Simulation summary

compound  case  functional  remark  Ea(from adsorbed state, 250 °C) in the Arrhenius rate law [eV]  base-10 logarithm of the unimolecular rate constant from the adsorbed state in s⁻¹ at 250 °C  log10 of the reverse rate constant in s⁻¹ at 250 °C  log10 of the reaction probability per surface collision at 250 °C
amorphous SiO2 with 4.1 OH per nm²  reaction O-H* + ZrCl4 → O-ZrCl3* + HCl, 1.45 nm² cell, gas at 10 Pa  transition-state theory on ωB97M-V//r2SCAN+rVV10  r2SCAN+rVV10 missed its lab check on sticking probabilities; one patch of a glass that a learned potential made; the slab has a lower form  0.61  6.7  8.7  0.0